{"formula": "TiAl2", "sg": "Cmmm", "case": "(010)-oriented surface, t_film = 12.0 Å", "xc": "EAM (force field)", "surface energy σ [J/m²]": 1.09}
{"formula": "InBP2", "sg": "R3m", "case": "(11-20)-oriented surface, t_film = 3.7 Å", "xc": "GGA-PBE", "electron affinity (EA) [eV]": 4.19}
{"formula": "orthorhombic tridymite (silica)", "sg": "C222_1", "case": "(110)-oriented surface, t_film = 4.4 Å", "experiment": "SiO2 (amorphous): ionisation energy 9.4 eV", "xc": "PBEsol+D3", "ionization potential (IP) [eV]": 8.09}
{"formula": "3R-MoSe2", "sg": "R3m", "experiment": "MoSe2 (2H, P63/mmc): smallest direct gap 1.6 eV", "xc": "GGA-PBEsol", "calculated smallest valence-to-conduction band gap at the same k-point [eV]": 1.542}
{"formula": "Cs2LaYZn2Te6", "sg": "C2/m", "xc": "r2SCAN+SOC", "remark": "doubtful: it includes the strain energy of another functional's geometry", "formation enthalpy [eV per atom]": -1.34}
{"formula": "TiCuAl4", "sg": "Cmmm", "case": "Vac_Al^× center (site 3 of 5), relative to the pure elements, supercell of 24 atoms", "xc": "MACE-MPA-0 (machine-learned potential)", "defect formation enthalpy ΔH_f [eV]": 0.94}
{"formula": "Si2CGe", "sg": "R3m", "case": "(11-20)-oriented surface, t_film = 6.9 Å", "xc": "GGA-PBE", "work function [eV]": 4.45}
{"formula": "HfZr2N3", "sg": "I4/mmm", "xc": "GGA-PBE", "density of states within about 0.2 eV of the Fermi energy [states/eV per atom]": 0.301}